Computed values

When the Cl-for-O substitution in amorphous In-Zn oxide with 1 In to every 5 Zn (mean of the values at the individual sites) is calculated with HISS (remark: a learned potential made the glass; not checked against measurements; some sites trap no further electrons; some of its traps are shallow in r2SCAN, and may ionise in a larger cell), the transition level below conduction band (+1/-1) is -0.95 eV.
We ran r²SCAN-D4//ωB97X-D3(BJ) on the formation of RhHClF(CO) from RhCl(CO) and HF by gas-phase oxidative addition (remark: the same calculation in ωB97M-V missed its lab check on transition metals' reaction enthalpies) and found that its reaction enthalpy at 298 K is -58.6 kJ/mol.
We ran hybrid DFT (HSE06) on a Cl-on-C substitution next to a Sc-on-Si substitution in 4H-SiC [No. 186] (4H polytype, q = +1, S = 1/2, kk configuration on C and Si sites, near-Cs symmetry) and found that its net spin on all the C atoms is 0.25 electrons, its net spin on all the Cl atoms is 0.02 electrons, its net spin on all the Sc atoms is 0.00 electrons and its net spin on all the Si atoms is 0.72 electrons.
We ran r²SCAN+rVV10 on a reconstructed, F-bearing fluorinated wurtzite ZnO(10-10) surface with 4.5 HF/nm² adsorbed (1.34 nm² surface cell) (remark: a rebuilt layer, which a real surface needn't reach) and found that its mean length of the intact back bonds to Zn before the modification (lifted surface O bonded to 1 H of the added atoms) is 1.966 Å and its mean length of the intact back bonds to Zn after the modification (lifted surface O bonded to 1 H of the added atoms) is 1.936 Å.
We ran PBEsol ΔSCF on r²SCAN+rVV10 geometries on a C atom (bonded to 2 H, N and C) of intact adsorbed AlH3(NEtMe2) on hydroxylated α-Al2O3(0001) surface with 15.3 bridging OH groups per nm² (adsorbed at an areal density of 0.73/nm²) (remark: not checked against measurements) and found that its core-level C 1s binding-energy shift (relative to C bonded to 2 H, N and C in gaseous AlH3(NEtMe2)) is -1.18 eV.
When an In atom (bonded to 5 O at 2.09 to 2.26 Å) in non-crystalline In–Ga–Zn oxide with [In]:[Ga]:[Zn] = 5:1:6 (undefected host, quenched structure no. 7) is calculated with r²SCAN with semicore states (remark: such values missed their lab check, which had only other elements; a learned potential made the glass; the sign means little, as η is near 1), the quadrupole coupling C_Q of ¹¹⁵In is 273 MHz.
We ran r²SCAN on HSE06 geometries on an Al-on-Hf substitution next to a F-on-O substitution in HfZrO4 [No. 7] (polar orthorhombic phase, Hf and Zr in alternate (001) planes, charge +1, spin 1/2, on the O site with 2 Hf and 1 Zr at a mean 2.11 Å, about C1 symmetry, nucleus: Zr with 7 O at 2.02 to 2.43 Å, 2.43 Å from the atom with the most spin) (remark: a lower, rearranged state exists) and found that its quadrupole coupling eQVzz/h of ⁹¹Zr is -49.2 MHz and its net spin on the atom (in its Voronoi cell) is -0.009 electrons.
When a Ge-on-Si substitution next to a P-on-Si substitution in β-Si3N4 (spin-polarized, total moment 0 μB at charge state +1 and 1 μB at charge state 0) is calculated with hybrid DFT (HSE06) (remark: one charge is never the lowest (negative U); such barriers missed their lab check, and real ones can be far lower), the Marcus capture barrier (electron capture at charge +1) is 0.00 eV, the classical capture barrier from the configuration-coordinate curves (hole capture at charge 0) is 1.91 eV and the Marcus capture barrier (hole capture at charge 0) is 2.11 eV.
We ran RPBE//rev-vdW-DF2 on the reaction Si2H6* + F* → SiH3SiH2* + HF* on Si-terminated HfSi(210) (axes b < c < a) (remark: an adsorbate has partly split; only an estimate, as no saddle converged) and found that its activation barrier from the separately adsorbed reactants is 1.74 eV.
When TS2 of the aqueous Ge(OH)3-SiH3 + H2O reaction assisted by NH3 (Ge–Si cleavage, cluster model of SiGe) (3 further explicit waters, etchant at 1 mol/L, associative path; at this point: Ge-Si breaks) is calculated with B3LYP-D4/C-PCM, the Ge-Si distance (bond to the leaving group) is 3.566 Å and the magnitude of the imaginary frequency is 66 cm-1.
We ran hybrid DFT (HSE06) on a Hf-on-Zr substitution next to a La-on-Zr substitution in baddeleyite (ZrO2) (charge 0, spin 1/2, about C1 symmetry, nucleus: Zr with 7 O at 2.03 to 2.33 Å, 3.9 Å from the atom with the most spin) (remark: a lower, rearranged state exists; the isotropic part lacks core polarization) and found that its axial ⁹¹Zr hyperfine coupling b (A∥ = a + 2b) is -3.45 MHz.
We ran RPBE + harmonic transition-state theory on rescaled rev-vdW-DF2 geometries and vibrations on O ingress at the Sc-terminated (010) face of ScSi (axes c < a < b, the most weakly bound atom of an adsorbed layer of 5.2 O atoms/nm² (3 per cell), with the others left on the surface, from its most stable site up to 2.15 Å deep to that 2.15 to 4.3 Å deep) (remark: not checked against measurements; rough, as the saddle is mainly a motion of other atoms; the saddle leads to a state with a displaced host atom) and found that its log10 of the rate constant in s⁻¹ (200 °C) is 5.1, its log10 of the rate constant in s⁻¹ (300 °C) is 6.5 and its log10 of the rate constant in s⁻¹ (400 °C) is 7.6.
We ran ωB97M-V/SMD//B3LYP-D4 on the hydrolytic cleavage of the Si-C bond in aqueous Si(OH)3-CH3 (a cluster representing a low-k OSG dielectric) (2 additional explicit water molecules, pure water, direct pathway without an adduct) (remark: this method missed its lab check) and found that its Gibbs energy of the reactant complex relative to the separated reactants (25 °C) is 13.6 kJ/mol, its Gibbs energy of the transition state relative to the separated reactants (Si-O forms, Si-C breaks and 3 H transfers, 25 °C) is 216.3 kJ/mol and its Gibbs energy of the product complex relative to the separated reactants (25 °C) is -75.2 kJ/mol.
We ran r²SCAN+rVV10 on the reaction Si-O + HCl → Si-Cl + H-O of one molecule with one Si-O bond in non-crystalline SiOₓ of composition x = 1.75 (Si40O70 cell) (product of attack on a representative 1.63 Å Si–O bond, attacked Si initially coordinated by 4 O, leaving O by 2 Si at 137° to that bond) (remark: the glass is a bond-switching model) and found that its distance from the attacked Si to the leaving O is 3.24 Å, its distance from the attacked Si to the molecule's Cl is 2.07 Å, its distance from the molecule's Cl to the transferred H is 2.29 Å and its distance from the leaving O to the transferred H is 0.97 Å.
When Pt migration by the vacancy mechanism in HfC [Fm-3m] (on Hf's site, paired with a vacancy of Hf) is calculated with DFT (r2SCAN) (remark: not checked against measurements), the solute-vacancy binding energy (positive if they attract) is 1.92 eV.
We ran one-shot HSE06 on r²SCAN+rVV10 orbitals and geometries on a freestanding HfO2 membrane with (111) faces and 10 cation layers, derived from the polar oIII polymorph (Pca2_1) (polar axis along c, 4 H2O adsorbed on each surface and 1 H⁺ transferred from the positive to the negative surface per 45 Å² cell) (remark: not checked against measurements; the lowest empty level may be a vacuum state; some molecules are loosely bound and turn easily; sensitive to the arrangement of H; the k-mesh can miss a band edge) and found that its electron affinity (polarization's positive face) is 1.87 eV, its electron affinity (polarization's negative face) is 0.54 eV and its calculated band gap (counting any surface states) is 5.1 eV.
We ran HSE06 on r²SCAN geometries on an In atom (bonded to 5 O and 1 H; to 5 O without the defect; 2.07 Å from the defect) at an O vacancy holding one H (charge -1; as H on metal; the missing O was bonded to 3 In and 1 Zn; nearest metals In at 1.6 Å, In at 2.0 Å, Zn at 2.1 Å, In at 2.7 Å and In at 3.4 Å) in amorphous In-Ga-Zn oxide (In:Ga:Zn = 5:1:3) (remark: such values missed their lab check, which had only other elements; a learned potential made the glass; it may ionize in a larger cell; metals trap two of the electrons, and in HSE06 such forms are almost never as stable as charge +1) and found that its quadrupole coupling C_Q of ¹¹⁵In is -139 MHz.
We ran PBE0-D3(BJ)//ωB97X-D3(BJ) on the gas-phase dissociative electron attachment e⁻ + Te(OH)(OtBu) → Te(OtBu)⁻ + OH (remark: not checked against measurements) and found that its thermochemical threshold energy at 0 K is 0.99 eV.
We ran r²SCAN+rVV10 on the band of the C-H stretch of CH3 bonded to three Mo (one mode per cell) at the reacting site after the step GaMe3 → GaMe2* + Me* on pristine Mo(110) (cell area 1.1 nm²) (remark: such values missed their lab check in r2SCAN+rVV10; the product may have lower forms) and found that its harmonic wavenumber is 2913 cm-1, its anharmonic wavenumber (Morse estimate) is 2771 cm-1 and its harmonic wavenumber with D in place of H is 2140 cm-1.
We ran DFT (r2SCAN) on a Mo-on-In substitution next to an O self-interstitial in bixbyite In2O3 [No. 206] (charge 0, C1 symmetry, local vibrational mode: the 3rd highest of 6, mostly of atoms other than the defect's O) (remark: its lab check passed, but had no case like this) and found that its harmonic wavenumber is 683 cm-1 and its harmonic wavenumber (¹⁸O in place of ¹⁶O at the defect's O) is 680 cm-1.
When a B-on-Si substitution next to a F-on-O substitution in tetragonal HfSiO4 [No. 141] (most stable geometry for each charge state) is calculated with DD-r²SCAN (remark: the supercell may bias an open shell's anisotropy; not checked against measurements), the slope of the formation energy with tensile biaxial strain in the (001) plane (charge +1, Fermi level at the valence band top) is 21 meV/%, the slope of the formation energy with tensile strain under uniaxial stress along [100] (charge +1, Fermi level at the valence band top, minimum over orientations) is -43 meV/% and the slope of the formation energy with tensile strain under uniaxial stress along [100] (charge +1, Fermi level at the valence band top, maximum over orientations) is 62 meV/%.
When an N atom (in C4H13N2Si; bonded to 2 C and Si) of reacted SiH(NMe2)3 (split into C4H13N2Si (on Ga and N) and C2H6N (on Ga)) on bare GaN(10-10) surface (adsorbed at an areal density of 1.01/nm²) is calculated with r²SCAN+rVV10 (remark: other products may be lower), the bond length N-C is 1.45 Å, the bond length N-Si is 1.71 Å and the height above the adsorbate-free surface's top heavy atom is 2.9 Å.
When a C atom (in C2H6N; bonded to 3 H and N; C-N 1.46 Å) of reacted SiH(NMe2)3 (split into C4H12N2Si (on Ga and O), H (on Ga) and C2H6N (on Ga)) on bare β-Ga2O3(010) (coverage 0.73 per nm²) is calculated with r²SCAN on r²SCAN+rVV10 geometries (remark: the surface is metastable, as it has a lower form; other products may be lower), the Bader charge of C (ground state) is 0.33 e, the Bader charge of C (with the core hole, counting its charge) is -0.78 e and the adsorbate's gain of Bader electrons with the core hole (which overstates the charge transfer) is 0.22.
We ran ωB97M-V//ωB97X-D3(BJ) on gaseous Pd(MeCp)(allyl) (name: (allyl)(methylcyclopentadienyl)palladium) and found that its C 2p share of the orbital emptied by vertical ionization is 74 %, its Pd 4d share of the orbital emptied by vertical ionization is 23 % and its root-mean-square radius of the orbital emptied by vertical ionization is 2.0 Å.
We ran TASK on r²SCAN geometries on Be-doped AlP (F-43m, 3.8×10²⁰ cm⁻³, 1.56% of Al sites substituted) (periodically repeated neutral dopants, lattice constants fixed at the undoped r2SCAN values, no SOC) (remark: not checked against measurements) and found that its shift of the valence band edge on doping (aligned at the host's cores) is 0.071 eV, its spectral weight kept by the valence band edge is 94 %, its share of the valence band edge on Be is 0.8 %, its shift of the conduction band edge on doping (aligned at the host's cores) is 0.042 eV, its spectral weight kept by the conduction band edge is 100 % and its share of the conduction band edge on Be is 0.3 %.
When SiH3 adsorbed on Ru/Si-terminated CsCl-type RuSi(110) precovered with 3.1 PF3 per nm² (0.97 nm² cell) is calculated with RPBE//rev-vdW-DF2 (remark: the same calculation in rev-vdW-DF2 missed its lab check on clean surfaces), the formation energy (against SiH4(g) and H2(g)) is -0.51 eV and the change in adsorption energy from the clean surface (positive if weaker) is 0.31 eV.
We ran r²SCAN+rVV10 on the reaction Ti-O + H2S → Ti-SH + H-O of one molecule with one Ti-O bond in amorphous TiO2 (at one 2.17 Å bond picked as typical, with the attacked Ti bonded to 6 O, and the leaving O to 3 Ti at angles of 102° and 112° to the bond) (remark: this method missed its lab check on reaction energies; a learned potential made the glass; other bonds change too; the search is unsure in glasses with a metal; the attacked bond doesn't fully break; includes a lasting rearrangement of the glass) and found that its free energy of reaction (each gas at 1 bar, 25 °C) is 2.70 eV, its free energy of reaction (each gas at 1 bar, 400 °C) is 3.40 eV and its free energy of reaction (each gas at 1 bar, 900 °C) is 4.29 eV.
We ran DFT (r2SCAN) on an O atom (bonded to 4 Zn; 3.31 Å from the defect) at interstitial H (charge -1; as H on metal; nearest metals Zn at 1.6 Å, Zn at 1.7 Å, Zn at 2.7 Å, In at 2.9 Å and Zn at 3.2 Å) in amorphous InZnO_x (In/Zn = 1/3) (remark: such values missed their lab check; a learned potential made the glass; usually not the lowest form at this charge; includes a lasting rearrangement of the glass) and found that its quadrupole coupling C_Q of ¹⁷O is -1.53 MHz and its field-gradient asymmetry η is 0.26.
We ran DFT (PBEsol) on the band of the Si-N stretch of NH2 bonded to Si (mixed with the motion of the slab's own bonds; 7 modes per cell) at the reacting site before the step N-H* + HfCl4 → N-HfCl3* + HCl on (101) facet of SiO2 (α-cristobalite) terminated by NH2 at an areal density of 4.9 nm⁻² (cell area 1.6 nm²) (remark: one of several forms of this termination) and found that its mean length of the stretching bonds is 1.717 Å.
When the etch reaction CoO(s) + 2 HCl(g) + PMe3(g) → CoCl2(PMe3)(g) + H2O(g) of bulk crystalline CoO [Fm-3m] is calculated with r²SCAN+rVV10 (remark: another spin state is close in energy), the overall reaction energy per atom removed is -0.80 eV.
We ran RPBE//rev-vdW-DF2 on RhCl(CO)2* → Rh(CO)2* + Cl* (MnP-type RhSi(011), b < a < c, Si-terminated, precovered with 12.6 Si nm⁻²) (surface cell area 1.58 nm²) (remark: the saddle has no imaginary mode on a rigid slab; the search may have missed a lower arrangement of the layer; the saddle is mainly another motion than the bond's breaking) and found that its energy of the transition state relative to the gas-phase reactant is -1.64 eV and its energy of the transition state less that on the clean surface, both relative to the gas is 0.30 eV.
When Pb single atom on a free-standing 1H-MoS2 monolayer with a single O-for-S substitution in the top S layer is calculated with r²SCAN+rVV10 (remark: this method missed its lab check), the binding energy (at its deepest site, against the free atom, positive if bound) is 1.31 eV, the energy relative to the free atom (at the transition state for passing through) is 5.71 eV, the energy relative to bulk Pb (at its deepest site) is 1.79 eV, the energy relative to bulk Pb (at the transition state for passing through) is 8.82 eV, the energy relative to an adatom on the pristine sheet (at its deepest site) is -0.20 eV and the energy relative to an adatom on the pristine sheet (at the transition state for passing through) is 6.83 eV.